{"compound": "InGaZnO4 (amorphous, low density, 5.24 g/cm³)", "system": "O atom (bonded to 1 In, 1 Ga and 1 Zn; 2.94 Å from the defect) at an O vacancy holding one H (charge +1; as H on metal; the missing O was bonded to 1 In, 1 Ga and 1 Zn; nearest metals Zn at 1.9 Å, In at 2.2 Å, Zn at 2.7 Å, Ga at 2.9 Å and In at 3.2 Å)", "method": "r2SCAN", "remark": "not checked against measurements; a learned potential made the glass; without the cell's charged background, about 0.2 eV higher per unit of positive charge; with the core hole its sign may differ", "initial-state O 1s binding energy relative to the average for oxygen in the defect-free film [eV]": 0.32, "change in the atom's initial-state O 1s binding energy on introducing the defect [eV]": 0.02}